Computed values

PBEsol run on PbMgAsO4F (space group C2/c) finished: orientationally averaged effective hole mass (harmonic average) = 1.779 m_0
TPSS run on SnTeS4 (space group Pmn21), sheet, 3 layers finished: orientationally averaged effective hole mass (harmonic average) = 0.557 m_0
PBEsol run on In2Al3P3S3 (space group Pmm2) finished: orientationally averaged effective hole mass (harmonic average) = 0.947 m_0, G_VRH = 23.44 GPa, Young's modulus (Voigt–Reuss–Hill average) = 60.29 GPa, highest zone-center phonon frequency of the computed cell = 447.3 cm^-1, Poisson's ratio ν_H in the Hill approximation = 0.286, longitudinal wave speed c_L in a polycrystal = 4.876 km/s
r²SCAN run on CaPbSn2Te3S (space group C2/m) finished: orientationally averaged effective hole mass (harmonic average) = 0.067 m_0
PBEsol run on ordered CdTe0.5Se0.5 (space group Pmc2_1) finished: orientationally averaged effective hole mass (harmonic average) = 0.152 m_0
GLLB-SC run on Mg2Cd2SeTe3 (space group Amm2) finished: orientationally averaged effective hole mass (harmonic average) = 0.392 m_0
TASK run on Al2Ga3NP4 (space group C2) finished: orientationally averaged effective hole mass (harmonic average) = 0.381 m_0
BLYP+D3 run on Li2CdGeS4 (space group Fmm2) (remark: doubtful) finished: orientationally averaged effective hole mass (harmonic average) = 0.849 m_0